## C10H11Cl2NO2 (space group Pc)
r2SCAN+rVV10 results
m<sub>e</sub>* at 14° from c: 10 mₑ
conduction-band effective mass 14° off the bc-plane normal: 24 mₑ
electron effective mass along [010]: 24 mₑ

## Au<sub>2</sub>InSn<sub>2</sub> (space group P2<sub>1</sub>/m, No. 11)
r²SCAN results
elastic tensor component C<sub>11</sub>: 112 GPa
elastic tensor component C<sub>12</sub>: 55.9 GPa
elastic tensor component C<sub>13</sub>: 56.6 GPa
elastic tensor component C<sub>22</sub>: 63.5 GPa
elastic tensor component C<sub>23</sub>: 61.3 GPa
elastic tensor component C<sub>33</sub>: 77.9 GPa